First-principles data

At the r2SCAN+U level, NiO<sub>6</sub>WZn<sub>2</sub> (P2<sub>1</sub>/c, monoclinic) shows an average volume per atom of 10.2 Å³/atom.
According to r²SCAN, C<sub>2</sub>CuO<sub>6</sub>Pb (P-1, triclinic) has a theoretical lowest direct bandgap of 1.49 eV and a bandgap calculated with spin–orbit coupling (SOC) of 1.47 eV.
At the r2SCAN+U+rVV10 level, Br<sub>2</sub>V (P-3m1, trigonal) shows a bulk/shear modulus ratio of 1.75, a longitudinal acoustic velocity of 3.00 km s⁻¹, a shear wave velocity of 1.71 km s⁻¹, an average speed of sound of 1.90 km s⁻¹, a Debye temperature T<sub>D</sub> of 192 K and a κ<sub>min</sub> of 0.41 W/mK.
According to r²SCAN, Nb<sub>2</sub>Ni<sub>2</sub>Pt (P4/mbm, tetragonal) has a wavelength at the reflectance minimum of 620 nm and a R at the reflectance dip of 50 %.
According to r2SCAN+rVV10, RbAtCl4 (I4/mcm) has an average volume per atom of 34.0 Å³/atom.
According to r²SCAN, CaNiSn<sub>2</sub> (P2<sub>1</sub>/m, monoclinic) has a Ca 3d contribution to N(E<sub>F</sub>) in states per eV per Ca atom of 0.29, a Ni 3d contribution to N(E<sub>F</sub>) in states per eV per Ni atom of 0.46, a Sn 5s contribution to N(E<sub>F</sub>) in states per eV per Sn atom of 0.037 and a Sn 5p contribution to N(E<sub>F</sub>) in states per eV per Sn atom of 0.36.
At the r²SCAN level, AmB<sub>2</sub>Li<sub>4</sub>O<sub>6</sub> (P4<sub>2</sub>/mnm, tetragonal) shows an E_above_hull of 30 meV atom⁻¹, an atomisation energy per atom of 5.44 eV/atom, a volumetric mass density of 4.68 g/cc and a SOC-corrected formation energy of -2.509 eV/atom.
At the r²SCAN level, CoRuSc<sub>6</sub> (I4/mmm, tetragonal) shows a Sc 3d contribution to N(E<sub>F</sub>) in states per eV per Sc atom of 0.59, a Co 3d contribution to N(E<sub>F</sub>) in states per eV per Co atom of 0.15 and a Ru 4d contribution to N(E<sub>F</sub>) in states per eV per Ru atom of 0.17.
At the r²SCAN level, V4Pd5 (I4/mmm) shows a largest sphere-integrated spin magnetic moment of 1.54 μ_B and an energy difference E<sub>non</sub>-AM − E<sub>AM</sub> between the most stable non-altermagnetic and altermagnetic orders of -109 meV per magnetic atom.
According to r²SCAN, BaGe<sub>6</sub>Rh<sub>4</sub> (I-42m, tetragonal) has a real part of the dielectric function at 633 nm of 14 and an absorptive part ε<sub>2</sub> of the complex permittivity for 633 nm light of 20.
At the r2SCAN+U level, LaMnO<sub>6</sub>SrTa (Pc, monoclinic) shows a La 5d orbital occupancy per atom of 1.2, an occupied La 5d band center relative to the valence band maximum of -3.93 eV, a La 4f orbital occupancy per atom of 0.2, an occupied La 4f band center relative to the valence band maximum of -2.94 eV, a Mn 3d orbital occupancy per atom of 5.2 and an occupied Mn 3d band center relative to the valence band maximum of -2.27 eV.
According to r2SCAN+SOC, GeO<sub>6</sub>Ti<sub>2</sub> (Ibam, orthorhombic) has a r2SCAN gap with SOC of 4.43 eV.
At the r²SCAN level, Pr4N2Se3 (C2/c) (remark: 4f levels left out) shows a band-gap shift per unit pressure of -18.8 meV/GPa, a theoretical volume deformation potential of the band gap a<sub>V</sub> of 1.27 eV, a theoretical logarithmic volume derivative of the minimum direct bandgap of 1.46 eV and a hydrostatic bulk modulus of 67.3 GPa.
At the r²SCAN level, AlIr<sub>2</sub>Mo (P4/mmm, tetragonal) shows a CIE 1976 lightness of 83, an a* value of -4, a colour coordinate b* of 5 and a C*<sub>ab</sub> of 6.
At the r²SCAN level, Gd-155 Moessbauer spectrometry of GdPt₂Ge₂ (#129) shows a Gd isomer shift relative to the SmPd<sub>3</sub> source of 0.69 mm/s, a signed quadrupole coupling constant (QCC) of Gd of 1.54 mm/s, an EFG V<sub>zz</sub> (Gd) of 3.50 ×10²¹ V/m² and an electric field gradient asymmetry η at the gadolinium nucleus of 0.25.
At the r²SCAN level, Ga<sub>5</sub>InSr<sub>5</sub> (P-6m2, hexagonal) shows a real part of the dielectric function at 633 nm of -2.0 and an absorptive part ε<sub>2</sub> of the complex permittivity for 633 nm light of 17.
At the r²SCAN level, AcB<sub>4</sub>Co<sub>4</sub>Y (P4/mmm, tetragonal) shows an abs. cross section per particle volume (small sphere in water, 400–700 nm) of 20 μm²/μm³ and an abs. cross section per particle volume (small sphere in water, 700–1350 nm) of 5.8 μm²/μm³.
According to HSE, C<sub>11</sub>H<sub>11</sub>Br<sub>2</sub>N<sub>2</sub>Sb (P2<sub>1</sub>/m, monoclinic) has a theoretical band gap of 2.80 eV.
According to r2SCAN+rVV10, inverse perovskite Ba3PbO (Pm-3m) has a Bader partial charge averaged over Ba sites of 1.20 e, a Bader partial charge averaged over Pb sites of -2.11 e and a Bader partial charge averaged over O sites of -1.49 e.
According to r2SCAN shifted to the HSE06 gap, GaMg<sub>2</sub>N<sub>4</sub>P (Pmn2<sub>1</sub>, orthorhombic) has a n<sub>∞</sub> of 2.03, an optical permittivity ε<sub>opt</sub> of 4.12, a 589 nm refractive index of 2.07, a double refraction at long wavelengths of 0.056, a birefringence at 589 nm of 0.065 and an Abbe number of 37.
At the r2SCAN+U+rVV10 level, Br<sub>4</sub>CrH (C2/c, monoclinic) shows an electron effective mass along [101] of 1.3 m₀, an electron mass 3° off the [10−1] direction of 13 m₀ and a m<sub>e</sub>* along b of 18 m₀.
According to r²SCAN, Ag<sub>5</sub>CaMg<sub>7</sub> (Imm2, orthorhombic) has a theoretical band gap of 0.00 eV.
At the r²SCAN level, CuGa<sub>4</sub>Pd<sub>2</sub>Sr (R-3m, rhombohedral) shows a reflectance (λ = 450 nm) of 44 %, a reflectance (λ = 550 nm) of 61 %, a reflectance (λ = 633 nm) of 67 % and a reflectance (λ = 650 nm) of 68 %.
At the r2SCAN+U level, Sr<sub>4</sub>CmTi<sub>5</sub>O<sub>15</sub> (C2/m, monoclinic) shows a resistivity × MFP, worst axis of 52.8 ×10⁻¹⁶ Ω m² and a degree of spin polarization of the current of -88 %.